Calculated properties

GaHgNi (P4₂/mmc, No. 131) was studied in PBEsol, where its volume equals 17 Å³/atom.

Within r²SCAN, SrAuSnPb (C2/m) (2 + 2 superlattice) is found to have a volume of 29 Å³/atom.